the reaction Mo((CH3)3CN)(N(CH3)2)* → Mo((CH3)3CN)* + N(CH3)2* on Mo(110) by harmonic transition-state theory on rev-vdW-DF2 (remark: this method missed its lab check on barriers) -> log10 k_fwd (s⁻¹) at 200 °C 5.9, log10 k_fwd (s⁻¹) at 300 °C 7.2, log10 k_fwd (s⁻¹) at 400 °C 8.1
decomposition of surface-bound CH₂C(C)C(C)CH₂O to surface-bound CH₂C(C)C(C)CHO and hydrogen adatom on Ru(0001) by harmonic transition-state theory on r2SCAN+rVV10//rev-vdW-DF2 (remark: the same calculation in rev-vdW-DF2 missed its lab check on barriers) -> log10 k_fwd (s⁻¹) at 200 °C 5.0, log10 k_fwd (s⁻¹) at 300 °C 6.5, log10 k_fwd (s⁻¹) at 400 °C 7.5, common logarithm of the rate constant of the back reaction in s⁻¹ per site, at 300 °C and unit coverages 1.9